With r²SCAN, we obtain for the (1 0 1) facet of ZnBe₂Se₃ (zinc beryllium selenide) (space group Cc) (Se termination above ZnBe₂Se, from the bulk band edges) an E_vac − E_VBM of 6.0 eV.

With HSE, we obtain for the (101̄0) facet of Y₂AgCuO₄ (yttrium silver copper oxide) (space group P6̄m2) (AgO₂ termination above 2 Y, from the bulk band edges) an E_vac − E_VBM of 5.5 eV.

With r2SCAN+rVV10, we obtain for the (100) surface of Mg3Hg2Se5 (space group I-4m2) (ending in Mg3Hg2Se5 over Mg3Hg2Se5, from the bulk band edges) an E_vac − E_VBM of 5.8 eV.

With r²SCAN, we obtain for the (1 0 1) facet of CeRhAs (cerium rhodium arsenide) (space group Pnma) (As termination above Rh, from the bulk band edges) an E_vac − E_VBM of 3.9 eV.

With r²SCAN, we obtain for the (0 0 1) facet of CuMg₂O₃ (copper magnesium oxide) (space group C2/m) (Mg termination above O, from the bulk band edges) an E_vac − E_VBM of 3.8 eV.

Calculations on the CoPO₃F·3H₂O(1 1 1̄) surface (space group P1̄) (2 O termination above 2 H, from the bulk band edges) with HSE yield an E_vac − E_VBM of 7.5 eV.

With HSE, we obtain for the (110) surface of MnSb2O4 (space group P42/mbc) (ending in O over Sb and O, from the bulk band edges) an E_vac − E_VBM of 6.3 eV.

With HSE, we obtain for the (1 1 0) facet of Ca₃CuIrO₆ (calcium copper iridium oxide) (space group C2/c) (CaO termination above O, from the bulk band edges) an E_vac − E_VBM of 4.6 eV.

Calculations on the (3 1 1̄) facet of Bi₄FeS₇ (bismuth iron sulfide) (space group C2/m) (S termination above Bi, from the bulk band edges) with r²SCAN yield an E_vac − E_VBM of 4.4 eV.

With r²SCAN, we obtain for the (0 1 1) facet of tin thiohypodiphosphate (Sn₂P₂S₆) (space group P2₁/c) (SnS termination above 2 S, from the bulk band edges) an E_vac − E_VBM of 6.0 eV.

With r2SCAN+rVV10, we obtain for the InGeTe₃(101̄7) surface (space group R3̄) (Te termination above Te (out of GeTe), Ge (out of GeTe), In, Te and Te, from the bulk band edges) an E_vac − E_VBM of 5.5 eV.

With r²SCAN, we obtain for the (210) surface of ZnO2 (space group Pa-3) (ending in half a plane of O over half a plane of Zn, half a plane of O, half a plane of O, half a plane of Zn, half a plane of O and O, from the bulk band edges) an E_vac − E_VBM of 5.6 eV.

Calculations on the (0 1 0) facet of Bi₃AlO₆ (bismuth aluminum oxide) (space group Cmc2₁) (2 O termination above O, from the bulk band edges) with r²SCAN yield an E_vac − E_VBM of 6.3 eV.

With HSE, we obtain for the (001) surface of VO(S2O7)(SO4) (space group P-1) (ending in O over 2 O, from the bulk band edges) (remark: The electron affinity lies outside the usual range, so it may be wrong) an E_vac − E_VBM of 9.9 eV.

Calculations on the (120) surface of Cu2HgSiS4 (space group Pmn21) (ending in Si over CuS, from the bulk band edges) with r²SCAN yield an E_vac − E_VBM of 5.3 eV.

With r²SCAN, we obtain for the (0 0 1) facet of magnesium dimolybdate (MgMo₂O₇) (space group P2₁/c) (O termination above O and MgO₂, from the bulk band edges) an E_vac − E_VBM of 7.8 eV.